DFT results

Q: What does LAK on r²SCAN geometries give for an O atom (bonded to 2 In and 2 Ga; 3.30 Å from the defect) at an O vacancy with one H 2.3 Å away (charge +1; as H on metal; the missing O was bonded to 1 In, 1 Ga and 2 Zn; the metals nearest to the vacant site are Ga at 2.0 Å, Zn at 2.2 Å, Zn at 2.4 Å, In at 3.0 Å and Ga at 3.1 Å) in amorphous InGaZnO4 (remark: such values missed their lab check; a learned potential made the glass; the sign means little, as η is near 1)?
A: The quadrupole coupling C_Q of ¹⁷O is 2.93 MHz.

Task: estimate the ωB97M-V with measured sublimation enthalpies result for the reaction 1/2 [RuCl2(CO)3]2(g) + 2/3 AlH3(N(CH3)3)(g) → Ru(s) + 2/3 AlCl3(g) + 2/3 N(CH3)3(g) + 3 CO(g) + H2(g) (remark: this method missed its lab check).
Answer: reaction enthalpy at 298 K -0.25 eV

Task: estimate the ωB97X-D3(BJ) result for the homogeneous gas reaction in which HfH₂(CH₃O)₂ and SiH₄ swap ligands to yield HfH₃(CH₃O) and SiH₃OCH₃.
Answer: activation entropy at 298 K and 1 bar (from separated reactants, singlet path) -166.2 J/(mol K) and zero-point contribution to the activation enthalpy (from separated reactants, singlet path) 11.0 kJ/mol

Q: What does RPBE on r²SCAN geometries give for Si on Ni's site in amorphous Ni50Ta50 (mean over sites) (remark: not checked against measurements; a learned potential made the glass; only 2 sites gave a value; sites were chosen for an easy hop of the host's atom)?
A: The binding energy to a neighbouring Ni vacancy (positive if they attract) is -0.04 eV and the barrier to hop into a neighbouring Ni vacancy is 1.29 eV.

Q: What does transition-state theory on HSE06-D3(BJ)//r²SCAN+rVV10 give for the reaction F* + H* → HF(g) (recombinative desorption) at facing atoms of two dimer rows (Si-F and Si-H) on otherwise uncovered silicon (001) surface with 2×1 periodicity (2.36 nm² surface cell) (remark: r2SCAN+rVV10 missed its lab check on barriers; a state with two lone dangling bonds may have a lower, spin-polarized form)?
A: The log10 of the rate constant of crossing the barrier in s⁻¹ (400 °C) is -8.0, the log10 of the rate constant of crossing the barrier in s⁻¹ (600 °C) is -3.0, the log10 of the rate constant of crossing the barrier in s⁻¹ (800 °C) is 0.1 and the log10 of the rate constant of crossing the barrier in s⁻¹ (1000 °C) is 2.3.

Task: estimate the r²SCAN on HSE06 geometries result for C on N's site next to Si on B's site in BN (F-43m) (charge +1, spin 1/2, about C3v symmetry, nucleus: N with 4 B at 1.56 Å, 4.24 Å from the atom with the most spin, mean of 3 alike) (remark: probably depends on the cell's size).
Answer: quadrupole coupling eQVzz/h of ¹⁴N 0.15 MHz and net spin on the atom (in its Voronoi cell) 0.016 electrons

Task: estimate the r²SCAN-D4//ωB97X-D3(BJ) result for the product complex of the gas-phase ligand exchange Ta((CH3)3CN)(N(CH3)2)3 + SiH(CH3)3 → TaH((CH3)3CN)(N(CH3)2)2 + Si(CH3)3(N(CH3)2) (singlet) (remark: not checked against measurements).
Answer: enthalpy at 298 K relative to the separated reactants 6.3 kJ/mol

Task: estimate the r²SCAN result for an O atom (bonded to 3 Ga; 3.00 Å from the defect) at an O vacancy with one H 4.0 Å away (charge +1; as H on metal; the missing O was bonded to 3 Ga; the metals nearest to the vacant site are Ga at 1.7 Å, Ga at 2.1 Å, Ga at 2.4 Å, Ga at 3.0 Å and Ga at 3.4 Å) in amorphous Ga-Zn oxide (Ga:Zn = 5:1) (remark: not checked against measurements; a learned potential made the glass; includes a lasting rearrangement of the glass; without the cell's charged background, about 0.2 eV higher per unit of positive charge; with the core hole its sign may differ).
Answer: initial-state O 1s binding-energy shift (relative to its element's mean in the defect-free film) -0.43 eV and initial-state O 1s binding-energy shift (relative to the same atom without the defect) 0.27 eV